First-principles data

| crystal | symmetry | functional | remark | E_mix (ref. WCo2 and WIr2, both Fd-3m) [meV atom⁻¹] |
|---|---|---|---|---|
| WCoIr intermetallic | Imma, orthorhombic | rVV10 | doubtful: it includes the strain energy of another functional's geometry | -95.80 |